{"formula": "O dangling bond (backed by one Al and one H) near the interface of amorphous Al2O3 on monolayer WSe2", "case": "0.9 Å into the amorphous Al2O3 from interface 2, total charge 0, reaction: O-H + H′2 → O-H′ + HH′", "xc": "HISS", "remark": "one path at one site in one model; an end point may not be fully relaxed; more than one step, with one saddle converged; not checked against measurements", "saddle-point energy measured from the neutral passivated site and a gas-phase H₂ molecule at infinite separation [eV]": 2.27}